crystal & symmetry & functional & enthalpy of formation [eV atom⁻¹] & measured \\
\hline
Rb$_2$MoRu$_3$As$_4$ & C222, No. 21 & r²SCAN & -0.38 & - \\
RbMn$_2$CuP$_2$ & I4/mmm, No. 139 & r²SCAN & -0.51 & - \\
B2 FeCo & Pm-3m & GGA-PBE & -0.07 & - \\
YbYSc$_2$O$_6$ & P2$_1$/m, No. 11 & r²SCAN & -3.73 & - \\
CaNiRh$_2$B$_2$ & Cmmm, No. 65 & r²SCAN & -0.57 & - \\
CuNi$_2$InS$_4$ & I$\bar{4}$2m, No. 121 & r²SCAN & -0.50 & - \\
SrMoF$_6$ & I4/m, No. 87 & r²SCAN & -3.28 & - \\
V3Si5P & C2 & r²SCAN & -0.47 & - \\
Ce2Rh2In & P4/mbm & r²SCAN & -0.82 & - \\
AuTaN$_2$ & R$\bar{3}$m, No. 166 & r2SCAN+rVV10 & -0.64 & - \\
Sm$_3$Tl$_5$ & Cmcm, No. 63 & GGA-PBE & -0.35 & - \\
brannerite-type MgV2O6 & C2/m & r²SCAN & -2.66 & formation enthalpy -526.19 kcal/mol (298 K) \\
TlIrTeCl$_2$ & Pnma, No. 62 & r2SCAN+rVV10 & -0.78 & - \\
Mg5CdAs4 & P3m1 & r2SCAN+rVV10 & -0.66 & - \\
PbTaO$_3$ & Fd$\bar{3}$m, No. 227 & GGA-PBE & -2.21 & - \\
AgBeSi3P5 & P1 & HSEsol & -0.27 & - \\